Calculated properties

Nb impurity at the Σ9 (221)[1-10] symmetric tilt grain boundary in body-centered cubic Mo, substitutional at a Mo site 3.2 Å from the GB plane, one solute per 0.89 nm² | r2SCAN meta-GGA (remark: this method missed its lab check) | segregation energy relative to a substitutional site in bulk Mo (negative = favorable segregation): -0.01 eV